First-principles data

When Co9H5 (space group I4/mmm, no. 139) is calculated with r2SCAN meta-GGA, the net moment is 0.99 μB/atom.